First-principles data

formula  system  theory  remark  harmonic vibrational wavenumber ν̃ [1/cm]
α-cristobalite SiO2(101) with 4.9 single silanols per nm²  band of the rock of CH3 bonded to C (mixed with the C-C stretch of CH3 bonded to C; the 2nd highest in wavenumber of 3 such; one mode per cell) at the reacting site after the step O-H* + SiMe3(OEt) → O-SiMe2(OEt)* + CH4, 1.6 nm² cell  rev-vdW-DF2  such values missed their lab check in r2SCAN+rVV10; the product may have lower forms  1091